{"compound": "Sn3AlHf5", "space_group": "P6_3/mcm, no. 193", "system": "partner: MgO(001)", "method": "r2SCAN+rVV10", "work of adhesion to the MgO(001) surface from r2SCAN with the rVV10 van der Waals correction [J/m2]": 0.97}
{"compound": "ReMo2W2", "space_group": "I4/mmm, no. 139", "system": "partner: MgO(001)", "method": "r2SCAN+rVV10", "work of adhesion to the MgO(001) surface from r2SCAN with the rVV10 van der Waals correction [J/m2]": 2.86}
{"compound": "C14 WBe2", "space_group": "P63/mmc", "system": "partner: MgO(001)", "method": "r2SCAN+rVV10", "work of adhesion to the MgO(001) surface from r2SCAN with the rVV10 van der Waals correction [J/m2]": 1.26, "W_ad/W_coh with MgO(001) (r²SCAN+rVV10)": 0.16}